First-principles data

La$_2$O$_2$(SeO$_4$) (C2/c), temp. 600 K by DFT-r2SCAN -> phonon frequency at 50% of cumulative κ$_{lat}$ (grain size 100 nm) 71 1/cm, phonon frequency at 90% of cumulative κ$_{lat}$ (grain size 100 nm) 323 1/cm
TiMnCoSn (F-43m), at 600 K by DFT-r2SCAN -> phonon frequency at 50% of cumulative κ$_{lat}$ (grain size 100 nm) 57 1/cm, phonon frequency at 90% of cumulative κ$_{lat}$ (grain size 100 nm) 152 1/cm
Nd$_2$O$_2$(CN$_2$) (P$\bar{3}$m1), temp. 300 K by DFT-r2SCAN -> phonon frequency at 50% of cumulative κ$_{lat}$ (grain size 100 nm) 90 1/cm, phonon frequency at 90% of cumulative κ$_{lat}$ (grain size 100 nm) 175 1/cm
SrFeP2O7 (P21/c), at 600 K by r²SCAN+U -> phonon frequency at 50% of cumulative κ$_{lat}$ (grain size 100 nm) 58 1/cm, phonon frequency at 90% of cumulative κ$_{lat}$ (grain size 100 nm) 191 1/cm
Cu$_2$NiGeO$_4$ (P2/m), temp. 300 K by r²SCAN+U -> phonon frequency at 50% of cumulative κ$_{lat}$ (grain size 100 nm) 137 1/cm, phonon frequency at 90% of cumulative κ$_{lat}$ (grain size 100 nm) 283 1/cm
half-Heusler VCoSn (F$\bar{4}$3m), temp. 300 K by DFT-r2SCAN -> phonon frequency at 50% of cumulative κ$_{lat}$ (grain size 100 nm) 96 1/cm, phonon frequency at 90% of cumulative κ$_{lat}$ (grain size 100 nm) 239 1/cm
RbNbOBr$_4$ (C2), temp. 300 K by r²SCAN+rVV10 -> phonon frequency at 50% of cumulative κ$_{lat}$ (grain size 100 nm) 62 1/cm, phonon frequency at 90% of cumulative κ$_{lat}$ (grain size 100 nm) 802 1/cm
CaMn$_2$SnO$_6$ (R3), temp. 600 K by r²SCAN+U -> phonon frequency at 50% of cumulative κ$_{lat}$ (grain size 100 nm) 83 1/cm, phonon frequency at 90% of cumulative κ$_{lat}$ (grain size 100 nm) 200 1/cm